First-principles data

At the r2SCAN meta-GGA level, an Ir_Pt center in L12 PtCu3 (1 in 8) shows a substitutional energy of 1.21 eV.

At the r2SCAN+D3(BJ) level, a Hf_Ti center in TiNb2N3 in P2_1/m (1 in 4) (remark: doubtful: it includes the strain energy of another functional's geometry) shows a substitutional energy of 0.10 eV.

At the SevenNet-0 (machine-learned potential) level, a S_F center in Ca3PbF8 in Pm-3m (1 in 16) shows a substitutional energy of 5.59 eV.

At the GGA-PBE level, a Cd_Ag center in NaAg2 in P6/mmm (1 in 18) (remark: doubtful: it includes the strain energy of another functional's geometry) shows a substitutional energy of -0.16 eV.

At the r2SCAN+D4 level, a F_O center (site 1 of 2) in Mg2SiO4 (magnesium orthosilicate) in P-3m1 (1 in 24) shows a substitutional energy of 3.09 eV.

According to GGA-PBE, Mg substituting for Zn in TiZnGa2 in P4/mmm (1 in 8) has a substitutional energy of 0.29 eV.

According to GGA-PBEsol, a Te_Sb center in GaAlSbAs in R3m (1 in 7) has a substitutional energy of 0.30 eV.

According to AM05, a Sb_Sn center (site 1 of 3) in SiSn in P3m1 (1 in 12) has a substitutional energy of 0.62 eV.

According to GGA-PBE, a Ba_K center in tetragonal potassium niobate (1 in 8) (remark: doubtful: it includes the strain energy of another functional's geometry) has a substitutional energy of -2.02 eV.

At the r2SCAN meta-GGA level, a Bi_Se center (next to 3 Hg and 1 Zn) in HgZnSe2 in P3m1 (1 in 16) shows a substitutional energy of 1.86 eV.

At the PET-OMat-S (machine-learned potential) level, an Al_Ni center in CoNiGeSi3 in R3m (1 in 4) shows a substitutional energy of 2.58 eV.

According to GGA-PBE, a Br_Se center (3-fold site) in Ir3Te4Se4 in P-1 (1 in 12) (remark: doubtful: it includes the strain energy of another functional's geometry) has a substitutional energy of 0.23 eV.

At the r2SCAN+SOC level, a vanadium substitutional on hafnium in Hf2Au in I4/mmm (under -0.75% of biaxial strain in the (001) plane, 1 in 18) (remark: doubtful: it includes the strain energy of another functional's geometry) shows a substitutional energy of 1.26 eV.

According to MACE-MPA-0 (machine-learned potential), an Ir_Ni center in cubic Laves phase HfNi2 (1 in 16) has a substitutional energy of -0.73 eV.

According to DFT-LDA, a Bi_Te center (site 3 of 3) in Mo2STe3 in P3m1 (1 in 12) has a substitutional energy of 0.94 eV.

According to PBE+D3(BJ), P substituting for S in Janus SnSSe in P3m1 (1 in 9) has a substitutional energy of 1.81 eV.

At the PBE+D3(BJ) level, Cl substituting for Se in W2S3Se in P3m1 (1 in 4) shows a substitutional energy of 0.92 eV.

According to PBE+D3(BJ), a Zr_Ti center in HfTiSe4 in P-3m1 (1 in 4) has a substitutional energy of -0.72 eV.

According to DFT-LDA, a Bi_Mo center (site 2 of 3) in WMo3Se8 in Pmm2 (1 in 6) (remark: doubtful: it includes the strain energy of another functional's geometry) has a substitutional energy of 5.51 eV.

According to GGA-PBE, In substituting for Zn in Li4H3ZnN3 in Imm2 (1 in 4) has a substitutional energy of 1.84 eV.

According to GGA-PBE, Bi substituting for Sb in NiSb2O4 in P42/mbc (1 in 8) (remark: not the ground state; doubtful: it includes the strain energy of another functional's geometry) has a substitutional energy of 0.41 eV.

According to PET-OMat-S (machine-learned potential), a Ga_Si center (next to 1 Mo, 3 Nb, 9 Si and 1 Ti) in TiNb2MoSi8 in C222 (1 in 16) has a substitutional energy of 0.43 eV.

At the GGA-PBEsol level, a Co_Cu center in NiAs-type SnCu (1 in 16) shows a substitutional energy of -0.13 eV.

At the PET-OMat-S+D3(BJ) (machine-learned potential) level, a P_S center in Sb2SSeTe in P-1 (1 in 6) shows a substitutional energy of 1.02 eV.

According to SevenNet-0 (machine-learned potential), a Hg_Ga center (site 2 of 2) in Ga3AlAs4 in P-4m2 (under +1% of biaxial strain in the (001) plane, 1 in 12) has a substitutional energy of 1.09 eV.

According to SevenNet-l3i5 (machine-learned potential), Si substituting for C in HfNb2CN2 in P-3m1 (1 in 4) has a substitutional energy of 2.15 eV.

At the SevenNet-0 (machine-learned potential) level, a P_O center (4-fold site) in SrNbO3 in C2/m (1 in 18) (remark: doubtful) shows a substitutional energy of 4.49 eV.

According to PBE+D3(BJ), Cl substituting for S (site 3 of 3) in In2Ga2S3Se in P3m1 (1 in 12) has a substitutional energy of 0.57 eV.

According to GGA-PBE, a Ti_Zr center (site 2 of 3) in HfZr5N6 in P-1 (1 in 10) (remark: doubtful: it includes the strain energy of another functional's geometry) has a substitutional energy of 0.40 eV.

At the SevenNet-l3i5 (machine-learned potential) level, a Sn_Hf center in Hf2TaNbN4 in P-6m2 (1 in 8) shows a substitutional energy of 5.68 eV.

At the PET-OMat-S+D3(BJ) (machine-learned potential) level, In substituting for Mg in antifluorite Mg2Ge in Fm-3m (1 in 16) shows a substitutional energy of 0.93 eV.

According to PET-OMat-S (machine-learned potential), a Cu_Ni center in NiCoSi4 in R-3m (1 in 4) has a substitutional energy of 1.52 eV.